DFT results

Within rev-vdW-DF2, Al(CH$_3$)I(ads) → Al(CH$_3$)(ads) + I(ads) on the Mo(111) surface (remark: this method puts whole depositions too far uphill) is found to have a reaction energy (each species adsorbed separately) of -0.57 eV.
Within rev-vdW-DF2, the reaction RuCp(CO)2* → RuCp(CO)* + CO* on Ru(10-11) (remark: this method puts whole depositions too far uphill) is found to have a reaction energy (each species adsorbed separately) of -0.38 eV.
The reaction O-[C5H13O2Si]* + Ru(EtCp)(dmpd) → O-Ru(EtCp)* + [C5H13O2Si]dmpd (Ru(EtCp)(dmpd) = (2,4-dimethylpentadienyl)(ethylcyclopentadienyl)ruthenium) at a full inhibitor layer of trimethoxy(propyl)silane (bound by Si(nPr)(OMe)3 + H* → SiC5H13O2* + CH4O; 2.8 per nm²), less one molecule per cell, on amorphous SiO$_2$ with 4.1 OH/nm² (1.45 nm² cell) was studied in HSE06-D3(BJ)//r2SCAN+rVV10 (remark: not checked against measurements; one patch of a glass that a learned potential made; the separated products may be too high; the slab has a lower form), where its reaction energy (from the separated reactants to the separated products) equals 2.77 eV.